Computed values

NiSe2Cl (space group C2/m) was studied in r2SCAN+rVV10, where its nearest neighbours (Ni–Cl) equals 2.24 Å, its nearest neighbours (Ni–Se) equals 2.33 Å and its nearest neighbours (Se–Se) equals 2.35 Å.
intermetallic Mg3Ni4Sn2 (space group P-3m1) was studied in r2SCAN, where its elastic constant (C11) equals 202 GPa, its elastic constant (C12) equals 83.4 GPa, its elastic constant (C13) equals 55.9 GPa, its elastic constant (C33) equals 194 GPa, its elastic constant (C44) equals 45.6 GPa and its elastic constant (C14) equals -28.0 GPa.